First-principles data

When Ba2Sr4N3H3 (C2/m) is calculated with TM (remark: doubtful: it includes the strain energy of another functional's geometry), the energy of mixing from Ba2NH and Sr2NH in the P-3m1 structure is 1.673 meV/atom.